DFT results

SrRu2O6 [P-31m, trigonal], Re dopant on a Ru site, 1/6 substitution; r2SCAN; unit cell dimension a: 5.234 Å; unit-cell parameter c: 5.237 Å; ⟨d⟩ from the doped site to its 6 NNs: 1.901 Å; lattice volume change on a per-atom basis: 1.464 %
corundum-type Ti2O3 [R-3c], Cr substituting for Ti, 25% Cr; HSE06 (remark: doubtful: the cells may be in different spin or electronic states, so their differences needn't come from the stated change); electronic density of states near the Fermi level (within about 0.4 eV): 0.001 states/eV per atom
NiAgIn2 [Imm2], (010) surface, 4.3 Å film; r2SCAN; average nearest-neighbour interatomic distance: 2.548 Å; distance between the top and bottom atomic planes of the slab: 6.782 Å; minimum nearest-neighbour distance: 2.530 Å
TiMo3S2Te6 [Pm, monoclinic], vanadium dopant on a Mo site (next to 2 S and 4 Te), 1/6 substitution; SOGGA11 (remark: doubtful: it includes the strain energy of another functional's geometry); ΔE_sub: -0.26 eV
Zn2Ge3O8 [C2/m, monoclinic], (100) slab, 14.4 Å thick layer; HSE06; calculated bandgap energy: 4.42 eV
Ca3V2O8 [C2/m], Sn substituting for V, 1 in 8; PBEsol; M_tot per cell: 1 Bohr magnetons; highest spin magnetic moment among all atomic sites: 0.477 Bohr magnetons
Ta2WCN2 [P3m1, trigonal]; PBEsol; electronic density of states near the Fermi level (within about 0.4 eV): 0.139 states/eV per atom
TaNbMo4P6 [P-6m2, hexagonal], neutral Mo-on-Ta antisite defect, vs. pure elements, 48 atoms/cell; PBEsol; formation energy: 0.41 eV